PET-OMAD-S (machine-learned potential) gives Ba3MgGe2 in No. 224 (remark: doubtful: the cell and its end members may not have kept one structure) an energy relative to the composition-weighted average of Mg2Ge and Ba2Ge in their Fm-3m forms of 124.4 meV atom⁻¹. HSE06 hybrid DFT gives ScTi2N2 in No. 71 (remark: doubtful: it includes the strain energy of another functional's geometry) a ΔH_f of -1.64 eV per atom. GFN1-xTB (tight binding) gives Ge2Si in P3m1 a calculated E_gap of 0.28 eV. r2SCAN meta-GGA gives Ta4AlSi in No. 97 an average volume per atom of 16.5 Å3/atom. GGA-PBEsol gives Na2ThP2 in No. 164 a compression modulus of 50 GPa. r2SCAN meta-GGA predicts that V2WMo in Fm-3m (at 1.5 GPa) has a density of states within about 0.2 eV of the Fermi energy of 0.760 states/eV per atom and a mean Fermi velocity ⟨v_F⟩ of 5.982 10⁵ m/s. MACE-MPA-0+D3(BJ) (machine-learned potential) gives Sr3CaTa2O9 in No. 164 a max. Γ phonon freq. (computed cell) of 849.0 cm⁻¹. HSE12s predicts that BaMg2Ag2 in No. 139 (remark: without LO-TO splitting) has a highest-frequency Γ mode without LO–TO splitting of 203 cm⁻¹. GGA-PBEsol predicts that ZrSc7As4 in No. 121 has a C33 of 221.6 GPa, a C44 of 58.61 GPa, a Voigt-Reuss-Hill Poisson ratio ν_VRH of 0.240, a speed of sound (longitudinal, polycrystalline) of 5.887 km s⁻¹, a polycrystalline transverse sound velocity of 3.445 km s⁻¹ and a θ_D from elastic constants of 424.0 K. PBEsol+D3(BJ) predicts that Ca3AlO in No. 221 has a density of states within about 0.2 eV of the Fermi energy of 0.738 states/eV per atom. GGA-PBEsol gives BaPdInGa in No. 160 a density of states within about 0.2 eV of the Fermi energy of 0.725 states/eV per atom and a mean Fermi velocity ⟨v_F⟩ of 4.198 10⁵ m/s. HSE06 hybrid DFT predicts that NaBaAgSnTe4 in I-4 has a calculated E_gap of 1.21 eV. GGA-PBEsol gives ordered Sn0.25Ge0.125Si0.625 in No. 35 a ΔH_f of 0.10 eV per atom. rev-vdW-DF2 gives ScNb2Ru3 in No. 123 a ΔH_f of -0.42 eV per atom. r²SCAN+D3(BJ) predicts that ordered Cs0.25Li0.75Cl in No. 65 has a ΔH_f of -1.98 eV per atom. DD-RSH-CAM gives LiRuF6 in No. 149 ((0001) plane strained biaxially by +1.2%) a calculated E_gap of 7.75 eV. r²SCAN+rVV10 predicts that SrGaInS4 in P4/nbm has a ΔH_f of -1.33 eV per atom. r2SCAN meta-GGA gives Sc2Ni2Si in Immm (-2.25% biaxial strain in the (001) plane, other dimensions held) a lowest optical phonon frequency at Γ (imaginary shown as negative) of 169.8 cm⁻¹. GGA-PBEsol predicts that Rb2Au2HfS4 in C222 has a ΔH_f of -0.98 eV per atom. Stillinger-Weber (force field) predicts that Cd6Te3S2Se in No. 8 has a modulus of rigidity (Hill average) of 26.41 GPa, a Hill-averaged Young's modulus of 67.20 GPa, a max. Γ phonon freq. (computed cell) of 347.4 cm⁻¹, an energy relative to the composition-weighted average of Cd6S5Se and Cd6Te5Se in their P31m forms of 18.89 meV atom⁻¹, a Voigt-Reuss-Hill Poisson ratio ν_VRH of 0.272 and a speed of sound (longitudinal, polycrystalline) of 3.878 km s⁻¹. PBEsol+SOC gives HfVCS in P-6m2 (on the lattice of HfNbCS) a calculated E_gap of 0.00 eV. HSEsol+SOC predicts that La4Hg3Ga in No. 166 has an average volume per atom of 28.1 Å3/atom. r2SCAN meta-GGA gives Ga2S2Te in Cc (+3% uniaxial strain along [100]) a strain energy of 3.371 meV atom⁻¹ and a uniaxial tensile stress (negative in compression) of 1.323 GPa. MS1 gives ordered Ge0.5Si0.5O2 in No. 17 a ΔH_f of -2.30 eV per atom. HISS gives InGa4P5 in R3m (on the lattice of InGa4As5) a calculated E_gap of 1.66 eV. r2SCAN meta-GGA predicts that CdAsP in I212121 has a calculated E_gap of 0.82 eV. r2SCAN meta-GGA gives ZrNiP in No. 194 a crystallographic density D_x of 6.801 g cm⁻³, an average nearest-neighbor distance ⟨d_NN⟩ of 2.378 angstrom, an a-axis length of 3.729 angstrom, a c-axis lattice parameter of 7.336 angstrom and a mean distance d_avg of the 12 nearest atoms from the Zr site of 2.828 angstrom. GGA-PBEsol predicts that Na2HfF6 in No. 189 has a lowest optical phonon frequency at Γ (imaginary shown as negative) of 56.57 cm⁻¹, a mean high-frequency relative permittivity of 2.381, a static refractive index n(0) averaged over directions of 1.543 and a birefringence (n_e − n_o) of 0.053. MS-PBEl gives ScMnPb in No. 194 a density of states within about 0.2 eV of the Fermi energy of 0.959 states/eV per atom, a near-E_F spin polarization of -51.95 % and a maximum local spin moment of 3.745 μB. r2SCAN meta-GGA predicts that BaB2PbO6 in No. 148 has a static relative permittivity of 12.6. r2SCAN meta-GGA predicts that Cs2NaGaBr6 in No. 225 has a ΔH_f of -1.68 eV per atom. HSE06 hybrid DFT predicts that TaTiNb4Si4 in No. 83 ((001) plane strained biaxially by +1%) has a density of states within about 0.2 eV of the Fermi energy of 0.407 states/eV per atom, a strain energy of 4.132 meV atom⁻¹ and a mean in-plane stress σ_∥ (positive = tensile) of 4.048 GPa.